compound	case	functional	remark	free-surface segregation energy from a substitutional site in bulk NiSi (negative if bound), solute on the NiSi fracture surface [eV]
S substituting for Si at the coincidence interface of Pnma NiSi(010) with Ta-terminated WC-type TaN(0001)	A = 1.42 nm² per solute, coincidence lattice of 5:19 surface meshes, azimuthal rotation 7.4°, TaN strained by 3.5% and -3%	r2SCAN	not checked against measurements; an idealized interface, with no sites tried inside the TaN; the fracture surfaces are metastable; the host has moments that may be an artifact; the conductor would break within itself first	-2.69